compound; symmetry; case; method; remark; result
A15 V3Ge; Pm-3n; Li substituting for Ge, 1 in 8; HSE06; doubtful: it includes the strain energy of another functional's geometry; substitution energy 4.18 eV
Ca2MgGa3Al4; P-4m2; neutral Mg-on-Ca antisite, 30-atom cell; MS0; -; density of states N(E) averaged over approximately EF ± 0.4 eV 0.279 states/eV per atom
W7Ag; Cmmm; (100) surface, thickness t = 7.9 Å; r2SCAN; -; γ_surf 3.53 J/m²
uranium sesquinitride; P-3m1; substitutional S impurity at the N site (4-fold site), 1 in every 18 substituted; LDA; -; "density of states N(E) averaged over approximately EF ± 0.4 eV 1.492 states/eV per atom; spin polarisation near the Fermi level 39.50 %; net spin magnetization integrated over the cell 15.83 μ_B; largest on-site spin moment 1.161 μ_B"
In7AlP4As4; Cmm2; neutral P-on-As antisite (next to 4 In), 32-atom cell, μi = μi(pure element); PET-OMAD-S+D3(BJ) (machine-learned potential); -; defect formation enthalpy ΔHf -0.07 eV
Cr2Rh; Fd-3m; substitutional Co impurity at the Rh site, 1 in every 8 substituted; revTPSS; -; density of states N(E) averaged over approximately EF ± 0.4 eV 0.873 states/eV per atom
L21 ZrCo2Al; -; substitutional Hf impurity at the Zr site, 1 in every 8 substituted; PBEsol; -; "a 5.990 Å; average of the 8 shortest interatomic distances from the doping site 2.583 Å; lattice volume change on a per-atom basis -0.248 %"
Ti4Cu3PtAl8; I4/mmm; -; MACE-MPA-0 (machine-learned potential); doubtful: it relaxed to a cell whose proportions differ from the given one's by over 8%; "arithmetic mean of the Voigt and Reuss shear moduli 65.12 GPa; Young's modulus E in the Hill approximation 168.1 GPa; Γ-point frequency of the computational cell's topmost phonon branch 309.5 1/cm; alloy formation enthalpy from the P4/mmm parent compounds TiCuAl2 and TiPtAl2 -15.30 meV atom⁻¹; Voigt-Reuss-Hill Poisson ratio ν_VRH 0.290; isotropic aggregate VP 6.283 km/s"
In6GaAlN8; Cm; neutral In vacancy (site 2 of 6), supercell size: 32 atoms; PBEsol; -; "net spin magnetization integrated over the cell 2.969 μ_B; largest on-site spin moment 0.593 μ_B"
Ba3Ge4; Immm; -; r2SCAN; -; ΔHf -0.64 eV/atom
Pd5S2; C2/c; (001) surface, 5.3 Å film; PBEsol; -; density of states N(E) averaged over approximately EF ± 0.2 eV 0.618 states/eV per atom
Y2Rh2Au; P4/mbm; (100) surface, thickness t = 10.7 Å; r2SCAN; -; "mean nearest-neighbour distance 2.750 Å; film thickness measured between the outermost atomic centers 9.496 Å; separation of the closest pair of atoms 2.665 Å"
MgNbZn2; P4/mmm; (110) surface, thickness t = 6.2 Å; HSE06; doubtful; work function Φ 3.88 eV
BaSO4; Pnma; (100) surface, 4.4 Å film; LDA; doubtful: it includes the strain energy of another functional's geometry; γ_surf 0.51 J/m²
Ta2Pd4Au3; C2/m; (001) surface, thickness t = 16.3 Å; r2SCAN+SOC; -; work function Φ 4.90 eV
wurtzite-stannite Cu2HgGeS4; Pmn2_1; substitutional Cl impurity at the S site (site 3 of 3), 1 in every 16 substituted; HSE06; -; calculated occupied-unoccupied gap 0.000 eV
LaAlWO6; P312; (11-20) surface, thickness t = 7.6 Å; HSE06; -; γ_surf 1.26 J/m²
Pb3CdSSe3; -; 2D slab; BEEF-vdW; doubtful; CBM depth below vacuum 3.61 eV
MoGeSi; P4/mmm; (110) surface, 6.9 Å film; r2SCAN; -; "mean nearest-neighbour distance 2.563 Å; film thickness measured between the outermost atomic centers 4.755 Å; separation of the closest pair of atoms 2.492 Å"
Sn2GeSi2; C2/m; -; r2SCAN; -; "density of states N(E) averaged over approximately EF ± 0.2 eV 0.024 states/eV per atom; arithmetic mean of the Voigt and Reuss shear moduli 43.21 GPa; Young's modulus E in the Hill approximation 106.0 GPa; Voigt-Reuss-Hill Poisson ratio ν_VRH 0.226; hardness (Vickers, empirical estimate) 6.524 GPa; isotropic aggregate VP 5.111 km/s"
NaRaIrH6; F-43m; neutral Ra vacancy, 36-atom cell; HSE06; -; "calculated width of the largest electronic gap close to EF 2.984 eV; calculated occupied-unoccupied gap 0.062 eV; net spin magnetization integrated over the cell 2 μ_B; largest on-site spin moment 0.403 μ_B"
HfRhGe; P-62m; -; HSE06; -; density of states N(E) averaged over approximately EF ± 0.2 eV 0.447 states/eV per atom
HfZr2TiTe8; P2/m; substitutional Sb impurity at the Te site (next to 1 Ti and 2 Zr), 1 in every 16 substituted; MACE-MPA-0 (machine-learned potential); doubtful: it includes the strain energy of another functional's geometry; substitution energy 1.30 eV
ZrNbMn2; Fm-3m; (110) surface, 6.5 Å film; MS-PBEl; doubtful: it includes the strain energy of another functional's geometry; γ_surf 2.25 J/m²
Pb3Cd3S4Se2; Cm; substitutional Al impurity at the Cd site (next to 4 S), 1 in every 9 substituted; r2SCAN; -; substitution energy -0.53 eV
Heusler ScCu2Ga; Fm-3m; (110) surface, 6.5 Å film; r2SCAN; -; "mean nearest-neighbour distance 2.600 Å; film thickness measured between the outermost atomic centers 4.610 Å; separation of the closest pair of atoms 2.557 Å"
Ti3O4; I4/mmm; substitutional S impurity at the O site (4-fold site), 1 in every 20 substituted; r2SCAN; -; substitution energy 4.22 eV
TiIr4Al5; P4/mmm; (110) surface, thickness t = 8.3 Å; r2SCAN+SOC; -; density of states N(E) averaged over approximately EF ± 0.2 eV 0.475 states/eV per atom
ZrTiVN3; P3m1; -; LDA; -; density of states N(E) averaged over approximately EF ± 0.4 eV 0.555 states/eV per atom
W3MoS3Te5; P1; substitutional Sb impurity at the S site (site 3 of 3), 1 in every 6 substituted; PET-OMat-S (machine-learned potential); doubtful: it includes the strain energy of another functional's geometry; substitution energy 1.94 eV
ZrIr2Zn; Fm-3m; (110) surface, thickness t = 4.4 Å; HSE12+SOC; doubtful: it includes the strain energy of another functional's geometry; γ_surf 2.16 J/m²
WCr2; I4/mmm; -; PET-OMat-S (machine-learned potential); -; volume 13.2 Å³ per atom